- Na5Ni3O8 (C2/m): r2SCAN volume per atom 10 Å^3/atom